DFT results

* c-BN, interstitial Ni, neutral charge state: PBEsol (partly with r²SCAN force constants) + T-matrix and Boltzmann transport (remark: the same calculation in r2SCAN missed its lab check; rough, as it's largely extrapolated to long waves; rough, as a distortion around the defect is nearly unstable) κL at room temperature with 1 × 10²¹ defects/cm³ 42.4 W m⁻¹ K⁻¹